First-principles data

Compound; Symmetry; Theory; Remark; Magnetic moment per atom [μB/atom]
Sn2SbCl; R-3m; r²SCAN; -; 0.00
AlCuLi₂P₂; I-42d; r²SCAN; -; 0.00
Tl3MoO4(HTeO3)·2H2O; P1; r2SCAN+rVV10; -; 0.00
LaCu2Ga2; I4/mmm; PBEsol; -; 0.00
Nb₆SnTe; Pm-3; r²SCAN; -; 0.00
CF₃LiSc₂; P6₃/mmc; r²SCAN; -; 0.00
Al₉Co₂La; P6/mmm; r²SCAN; -; 0.00
BKO₂; Fd-3m; r²SCAN; -; 0.00
AsMnTi; Pnma; r²SCAN; -; 0.69
As₄Cd₃InRb₂; Cm; r2SCAN+rVV10; -; 0.00
ClPS; Cc; rev-vdW-DF2; -; 0.00
OTeTh; P4/nmm; rev-vdW-DF2; -; 0.00
LiAgZnS2; P3m1; r²SCAN; -; 0.00
BaAu2S2; I41/amd; r2SCAN+rVV10; -; 0.00
CFLiO₃Sr; P-6; r²SCAN; -; 0.00
BeTi3N4; R3m; r2SCAN+rVV10; -; 0.00
LaRuCN; Pmmm; r2SCAN+rVV10; -; 0.00
Ba₂PdTe₄; Immm; PBEsol; -; 0.00
N₅Si₂Ta₂; P-6m2; r2SCAN+rVV10; -; 0.08
KO₂Y; P6₃/mmc; r²SCAN; -; 0.00
ScTa4C5; I4/m; r²SCAN; -; 0.00
AlBr₃Th₃; Pm-3m; PBEsol; -; 0.00
HgPt4Se2S3; C2/c; r2SCAN+rVV10; -; 0.00
Si2H2Te; P21/m; r2SCAN+rVV10; -; 0.00
Al₂Br₆I₂Pb; C2/m; rev-vdW-DF2; -; 0.00
Na₂O₃Ti; C2/m; HSE06; -; 0.00
Ba₂BiInS₅; Cmc2₁; r2SCAN+rVV10; -; 0.00
AgCrNaO₄; Pnma; r2SCAN+rVV10; -; 0.00
BaCu₂Ga; P6₃/mmc; r²SCAN; -; 0.00
BFSe; Amm2; r2SCAN+rVV10; -; 0.00
Sc2TcAg2; P4/mmm; r²SCAN; the magnetic order is undecided; 0.00
BrCY; C2/m; PBE; -; 0.00